First-principles data

| compound | symmetry | case | theory | remark | result |
|---|---|---|---|---|---|
| Zr₄ZnGa intermetallic | I422 | Al_Ga defect, 1 in every 4 substituted | PET-OMAD-S (machine-learned potential) | - | substitution energy 0.62 eV |
| MoIr3 | P63/mmc | (0001) surface, 8.7 Å film | mBEEF | - | computed band-gap energy 0.00 eV |
| barium tin fluoride Ba₄SnF₁₀ | I4/m | - | vdW-DF-cx | - | computed band-gap energy 4.82 eV |
| Co₂Ag₃CuCa₄O₄S₄ | C222 | - | BEEF-vdW | - | spin polarisation of the electronic states near the Fermi level -75.80 % |
| ZrSnSe4 | P21/m | sheet, 1 layer | rVV10 | - | valence band maximum below the vacuum level 5.99 eV |
| lead tin sulfide PbSnS₂ | Pmmn | (010) face, slab thickness = 5.8 Å | WC | doubtful: it includes the strain energy of another functional's geometry | γ_surf 0.13 J/m2 |
| K2HfH6 | P-62m | (10-10) surface, 16.3 Å film | r2SCAN | - | valence band maximum below the vacuum level 4.05 eV |
| YSeO3F | P21/c | (001) surface, 10.6 Å film | LDA | - | E_vac − E_CBM 3.70 eV |
| Ti3NbN | Pm-3m | neutral Nb interstitial, 35-atom cell | optB88-vdW | - | near-Fermi-level density of states (DOS, window half-width ≈ 0.4 eV) 0.842 states/eV per atom |
| CaMgPd intermetallic | Pnma | (100) face, slab thickness = 14.5 Å | LDA | - | near-Fermi-level density of states (DOS, window half-width ≈ 0.2 eV) 0.412 states/eV per atom |
| Ruddlesden-Popper SnBa₂O₄ | - | - | HSE06 | - | computed max. energy gap near EF 4.378 eV; computed ε(lowest unoccupied) − ε(highest occupied) 4.378 eV |
| PdSeO3 | - | P substituting for O (3-fold site) in a sheet, 1 in 18 | vdW-DF-C09 | doubtful | valence band maximum below the vacuum level 4.80 eV |
| cobalt nickel arsenide CoNiAs | Pnma | (010) face, slab thickness = 3.5 Å | r2SCAN+rVV10 | - | work function Φ 4.51 eV |
| Zr₃FeCu intermetallic | C2/m | - | PBEsol | without LO-TO splitting | highest optical phonon frequency at Γ 266 1/cm |
| PbCdNaKS₄ | C2 | - | PBEsol | doubtful: it relaxed to a cell whose proportions differ from the given one's by over 8% | V/N 27.0 Å³/atom |
| ZrVGe | I4/mmm | Hf substituting for V, 1 in 10 | vdW-DF2 | doubtful: it includes the strain energy of another functional's geometry | substitution energy 0.01 eV |
| BeK₂GeTe₄ | I4̄ | v_Te⁰ defect, supercell of 32 atoms | LDA | - | computed max. energy gap near EF 0.915 eV; computed ε(lowest unoccupied) − ε(highest occupied) 0.915 eV |
| WSTe | P1 | - | rVV10 | doubtful: it relaxed to a cell whose proportions differ from the given one's by over 8% | computed max. energy gap near EF 0.438 eV; computed ε(lowest unoccupied) − ε(highest occupied) 0.438 eV |
| indium gallium aluminum phosphide In₃GaAl₃P₇ | Imm2 | Liᵢ⁰ defect, supercell of 28 atoms | PBEsol | - | computed max. energy gap near EF 1.341 eV; computed ε(lowest unoccupied) − ε(highest occupied) 0.000 eV |
| Ni₃Fe intermetallic | P6₃/mmc | (0001) face, slab thickness = 6.0 Å | r2SCAN | - | work function Φ 5.10 eV |
| SrRuSn₃ intermetallic | I4mm | (100) face, slab thickness = 7.2 Å | r2SCAN+SOC | - | γ_surf 0.80 J/m2 |
| Pt2CuGa | I4/mmm | (100) surface, 9.9 Å film | PET-MAD-S 1.6 (machine-learned potential) | - | γ_surf 1.84 J/m2 |
| RhPd₅ intermetallic | P4/mmm | (101) face, slab thickness = 5.3 Å | PBEsol | - | γ_surf 2.08 J/m2 |
| PdCo2NiGe2 | P3m1 | - | PBEsol | - | length of lattice vector a 3.994 Å; c 5.230 Å |
| V₃W intermetallic | Fm3̄m | Va_V⁰ defect (next to 4 V and 4 W), 32-atom host supercell, W-rich regime | PET-OMAD-S (machine-learned potential) | - | E_form 2.92 eV |
| In₂CdS₂Se₂ | C2 | v_Cd⁰ defect, supercell of 35 atoms | r2SCAN | - | total spin moment per cell 2 Bohr magnetons; maximum spin magnetic moment on a single atom 0.401 Bohr magnetons |
| CoAgCu2 | R3m | (11-20) surface, 5.2 Å film | HSE06 | - | work function Φ 4.07 eV |
| europium iron oxide EuFeO₃ | Pnma | (100) face, slab thickness = 8.0 Å | HSE06 | not the ground state; doubtful: the run may have ended in a false, metastable or unconverged electronic or spin state | near-Fermi-level density of states (DOS, window half-width ≈ 0.2 eV) 0.337 states/eV per atom; spin polarisation of the electronic states near the Fermi level 100 % |
| rhodium copper germanide Rh₂CuGe | Fm3̄m | Ru_Rh defect, 1 in every 16 substituted | PBEsol | doubtful | near-Fermi-level density of states (DOS, window half-width ≈ 0.4 eV) 0.512 states/eV per atom |
| SrCa2Mg9 | R-3m | - | SG4 | - | near-Fermi-level density of states (DOS, window half-width ≈ 0.4 eV) 0.619 states/eV per atom |
| MoRu2Co | P-6m2 | - | PET-OMat-S (machine-learned potential) | without LO-TO splitting | highest optical phonon frequency at Γ 233 1/cm |
| Mg2Pd2Pt4B | I4/mmm | - | PET-OMat-S (machine-learned potential) | - | transverse sound velocity vt of the polycrystalline aggregate 2.124 km s⁻¹; elastic-constant Debye temperature TD 288.5 K |